Computed values

At the PBEsol level, the Cd PKA in GaSb (ε = −2.5%) shows a Frenkel pair formation energy of 2.36 eV.

At the PBEsol level, the Al PKA in GaAs (ε = +1%) shows a Frenkel pair formation energy of 4.01 eV.

At the PBEsol level, the Tl PKA in GaAs (ε = −1.7%) shows a Frenkel pair formation energy of 4.78 eV and an Ω<sub>rel</sub> (pair) of -6.82 Å³.

At the PBEsol level, Sn knocked out of GaAs at +1.4% strain shows a Frenkel pair formation energy of 5.09 eV and an Ω<sub>rel</sub> (pair) of 1.49 Å³.